Simulation summary

With r2SCAN+D3(BJ), we obtain for HfSnSe₂Te₂ [P3m1, No. 156] (on the lattice of HfTiSe2Te2) an electronic DOS in a window of about ±0.4 eV centered on the Fermi energy of 0.270 states/eV per atom.